InGaS3 [R3c, rhombohedral]; MACE-MPA-0 (machine-learned potential); lowest optical phonon at the zone centre (negative if imaginary): 48.25 cm⁻¹
NiSb2VO6 [P21/c, monoclinic]; PBE+U; largest spin moment on one atom: 1.790 μB
D03 Fe3Ga, on the lattice of Fe3Al; PBE; density of states within about 0.2 eV of the Fermi level: 0.909 states/eV per atom; mean Fermi velocity: 2.536 10⁵ m/s; spin polarisation near the Fermi level: -44.61 %; shear modulus (Hill average): 43.77 GPa; Young's modulus (Hill average): 120.9 GPa; elastic constant C11: 173.0 GPa
SnGe2S3 [P-3m1, trigonal]; PET-MAD-S 1.6 (machine-learned potential); formation energy: -0.24 eV per atom
Cd3S2Se [P3m1, trigonal]; GW (G0W0 from LDA); computed smallest direct gap: 1.217 eV
Al6N5Sb [Cm, monoclinic]; r2SCAN; density: 3.618 g/cm³; mean distance to the nearest neighbour: 1.926 Å; lattice constant a: 20.45 Å; lattice constant b: 3.158 Å; lattice constant c: 5.030 Å; β of the conventional cell: 91.07 °
Na2In2GeS6 [Cc, monoclinic], +2.25% uniaxial strain along [100]; PBE; longest distance from Na to its first shell of neighbours: 3.207 Å; mean transverse strain: -0.920 %
SrAl2SnO6 [I-42m, tetragonal]; r2SCAN; volume: 10.3 Å³ per atom
fluorite TiO2 [Fm-3m]; GW (G0W0 from PBE); computed band gap: 2.31 eV [experiment: TiO2 (anatase, I41/amd): band gap = 3.2 eV]
SnSSe, sheet; PBEsol (remark: doubtful); electron affinity: 5.45 eV
Fe6Co [C2/m, monoclinic], -1.5% uniaxial strain along [001], other dimensions held; PBE; mean distance to the nearest neighbour: 2.425 Å; shortest distance from Co to its first shell of neighbours: 2.425 Å; longest distance from Co to its first shell of neighbours: 2.452 Å
SrMg2Sb2 [P-3m1, trigonal]; PBE+D3(BJ); computed band gap: 0.95 eV
lead(II) oxide, sheet, +1% biaxial strain in its plane; HSE06@PBE; electron affinity: 1.89 eV
byströmite (magnesium antimonate), +3% biaxial strain in the (001) plane, other dimensions held; PBE (remark: doubtful); static dielectric constant: 12.5
ordered AlP0.5As0.5 [Cm, monoclinic]; PBE; static dielectric constant: 11.0
GaSbS3, sheet; revTPSS; ionization potential: 5.96 eV